Simulation summary

formula, space group, case, theory, remark, heat of formation [eV atom⁻¹]
HfTi2ZrO8, Pmm2, -, MACE-MPA-0 (machine-learned potential), -, -3.39
orthorhombic HfTa₂Si₆, No. 21, -, rSCAN, doubtful: it includes the strain energy of another functional's geometry, -0.46
trigonal WMo₃S₇Se, No. 156, -, PBE+D3(BJ), -, -0.95
tetragonal In₂GaAs₃, No. 119, -, DFT (r2SCAN), doubtful: it includes the strain energy of another functional's geometry, -0.39
trigonal BaK₂S₂, No. 164, -, PBE+D3(BJ), -, -1.59
cubic PbSi, No. 216, -, DFT-PBEsol, doubtful: it includes the strain energy of another functional's geometry, 0.47
rhombohedral LuAgPF, No. 160, -, PET-MAD-S 1.6+D3(BJ) (machine-learned potential), -, -1.74
trigonal Hg₃SSeTe, No. 156, -, PBE+D3, -, -0.12
rhombohedral ordered Sn₀.₅Ge₀.₂₅Si₀.₂₅, No. 160, -, PET-MAD-S 1.6 (machine-learned potential), -, 0.19
tetragonal Ba₂La₂MnO₆, No. 139, -, vdW-DF-C09, doubtful: it includes the strain energy of another functional's geometry, -2.96
rhombohedral Ni₂NF, No. 160, -, DFT (r2SCAN), doubtful: it includes the strain energy of another functional's geometry, -0.39
cubic ordered CdTe₀.₇₅Se₀.₂₅, No. 215, -, DFT (r2SCAN), -, -0.60
monoclinic Hf₃CN₂, No. 12, "C2/m-ordered, unlike-pair fraction 50%", DFT-PBEsol, -, -1.69
rhombohedral Ti₃TaCo₈, No. 160, -, PET-OMat-S (machine-learned potential), -, -0.29
monoclinic HfTiCr₂N₄, No. 10, -, DFT-PBEsol, -, -1.27
trigonal Nb₂SSe₂Te, No. 156, "P3m1-ordered, unlike-pair fraction 27%", MACE-MPA-0 (machine-learned potential), doubtful: it includes the strain energy of another functional's geometry, -0.78